{"compound": "Ti4PdC2", "space_group": "Cmcm, orthorhombic", "method": "r2SCAN meta-GGA", "field gradient Vzz (Pd) [×10²¹ V/m²]": -11.9, "field gradient's asymmetry (Pd)": 0.46, "quadrupole coupling size (Pd) [MHz]": 189, "highest NQR line (Pd) [MHz]": 54.6, "field gradient Vzz (C) [×10²¹ V/m²]": -0.24, "field gradient's asymmetry (C)": 0.84}